gaseous Fe(dmap)3, dmap: 1-dimethylamino-2-propoxo; r2SCAN-D4//PBE0-D3(BJ); energy of the quartet relative to the sextet: 50.2 kJ/mol